tetragonal Ni2CoAl (I4/mmm) was studied in r²SCAN, where its L* equals 83, its CIELAB a* equals 0.00, its CIELAB b* (+ yellow, − blue) equals 1 and its CIE 1976 a,b chroma equals 1.